DFT results

- HCl-induced scission of the Ge–O linkage of GeH$_{3}$-OH in the aqueous phase, 3 more waters included explicitly, 1 mol dm⁻³ etchant with its components already associated, proceeds associatively: ωB97M-V/SMD//B3LYP-D4 (remark: this method missed its lab check) electronic energy of the reactant complex relative to the separated reactants -34.0 kJ/mol, electronic energy of the first transition state relative to the separated reactants (Ge-Cl forms and 2 H transfers) -14.4 kJ/mol, electronic energy of the intermediate relative to the separated reactants (adduct) -48.2 kJ/mol, electronic energy of the product complex relative to the separated reactants -48.4 kJ/mol
- oxidative attack of aqueous HO$_{2}$⁻ on the Ge–Si bond of the Ge(SiH$_{3}$)(OH)$_{2}$–SiH$_{3}$ cluster model of SiGe, with 4 extra water molecules treated explicitly, 1 mol L⁻¹ etchant, oxidation via a multistep mechanism: ωB97M-V/SMD//B3LYP-D4 (remark: this method missed its lab check) electronic energy of the reactant complex relative to the separated reactants -52.7 kJ/mol, electronic energy of the first transition state relative to the separated reactants (Si-O forms) -38.8 kJ/mol, electronic energy of the intermediate relative to the separated reactants (with the bond whole) -58.2 kJ/mol, electronic energy of the second transition state relative to the separated reactants (Ge-O forms, Ge-Si breaks, O-O breaks and H transfer) -36.5 kJ/mol, electronic energy of the product complex relative to the separated reactants -527.5 kJ/mol
- aqueous cleavage of the Zn-O bond of Zn(OH)(H2O)2-OSn(OH)3 (a cluster model of an oxide of In, Ga, Zn or Sn, such as IGZO or ITO) by HF with H3O⁺, extra explicit H2O: 3, etchant: 1 mol/L, preassociated, pathway: metal binds incoming ligand first: ωB97M-V/SMD//B3LYP-D4 (remark: this method missed its lab check; includes the metal's uptake of water; the metal may hold too few waters; forms with a further bridge, which can be much lower, were left out) electronic energy of the reactant complex relative to the separated reactants -194.6 kJ/mol, electronic energy of the first transition state relative to the separated reactants (Zn-F forms) -191.9 kJ/mol, electronic energy of the first intermediate relative to the separated reactants (with the bond whole and a new group other than water on the metal) -215.5 kJ/mol, electronic energy of the second transition state relative to the separated reactants (H transfer) -184.0 kJ/mol, electronic energy of the second intermediate relative to the separated reactants (with the bond whole and a new group other than water on the metal) -198.1 kJ/mol, electronic energy of the product complex relative to the separated reactants -198.1 kJ/mol
- the aqueous cleavage of the Si-O bond of SiF3-OSiF3 (a cluster model of SiO2) by OH⁻, 3 further explicit waters, etchant at 1 mol/L, associative path: ωB97M-V/SMD//B3LYP-D4 (remark: this method missed its lab check) electronic energy of the reactant complex relative to the separated reactants -12.3 kJ/mol, electronic energy of the intermediate relative to the separated reactants (adduct) -182.6 kJ/mol, electronic energy of the second transition state relative to the separated reactants (Si-O breaks) -131.9 kJ/mol, electronic energy of the product complex relative to the separated reactants -176.1 kJ/mol
- Si-Sn bond oxidation in an aqueous medium with H$_{2}$O$_{2}$ as the oxidizing agent (SiGeSn represented by a SiF$_{3}$-SnH$_{3}$ cluster), with 3 extra water molecules treated explicitly, 1 mol L⁻¹ etchant, oxidation via a multistep mechanism: ωB97M-V/SMD//B3LYP-D4 (remark: this method missed its lab check) electronic energy of the reactant complex relative to the separated reactants -23.7 kJ/mol, electronic energy of the first transition state relative to the separated reactants (Si-O forms and H transfer) -12.2 kJ/mol, electronic energy of the intermediate relative to the separated reactants (adduct) -26.4 kJ/mol, electronic energy of the second transition state relative to the separated reactants (Sn-O forms, Si-Sn breaks, O-O breaks and H transfer) 11.6 kJ/mol, electronic energy of the product complex relative to the separated reactants -524.6 kJ/mol
- reaction Si(OH)$_{3}$-SiH$_{3}$ + OH⁻ (Si-Si cleavage, aqueous, Si cluster model), 6 additional explicit water molecules, 1 M etchant, associative mechanism: ωB97M-V/SMD//B3LYP-D4 (remark: this method missed its lab check) electronic energy of the reactant complex relative to the separated reactants -89.1 kJ/mol, electronic energy of the first transition state relative to the separated reactants (Si-O forms and H transfer) -41.2 kJ/mol, electronic energy of the first intermediate relative to the separated reactants (adduct) -67.5 kJ/mol, electronic energy of the second transition state relative to the separated reactants (Si-Si breaks) -57.6 kJ/mol, electronic energy of the second intermediate relative to the separated reactants (with the bond broken and a new group on the center) -93.7 kJ/mol, electronic energy of the third transition state relative to the separated reactants (H transfer) -73.3 kJ/mol
- aqueous Ge–N bond scission via acid hydrolysis with H$_{3}$O⁺ in a Ge(OH)$_{3}$-NHGe(OH)$_{3}$ cluster representing the oxidized surface of germanium nitride, 3 additional explicit water molecules, 1 M etchant, associative mechanism: ωB97M-V/SMD//B3LYP-D4 (remark: this method missed its lab check) electronic energy of the reactant complex relative to the separated reactants -68.1 kJ/mol, electronic energy of the first transition state relative to the separated reactants (Ge-O forms) -56.8 kJ/mol, electronic energy of the intermediate relative to the separated reactants (adduct) -77.8 kJ/mol, electronic energy of the second transition state relative to the separated reactants (Ge-N breaks and H transfer) -42.8 kJ/mol, electronic energy of the product complex relative to the separated reactants -99.3 kJ/mol
- the aqueous cleavage of the Si-N bond of Si(NH2)2F-NHSiH3 (a cluster model of silicon nitride) by HF with acetic acid, 3 further explicit waters, etchant at 1 mol/L, its parts already together, associative path: ωB97M-V/SMD//B3LYP-D4 (remark: this method missed its lab check) electronic energy of the reactant complex relative to the separated reactants -59.1 kJ/mol, electronic energy of the first transition state relative to the separated reactants (Si-F forms) -53.9 kJ/mol, electronic energy of the first intermediate relative to the separated reactants (adduct) -131.3 kJ/mol, electronic energy of the second transition state relative to the separated reactants (H transfer) -114.5 kJ/mol, electronic energy of the second intermediate relative to the separated reactants (adduct) -129.9 kJ/mol, electronic energy of the third transition state relative to the separated reactants (Si-O forms) -117.5 kJ/mol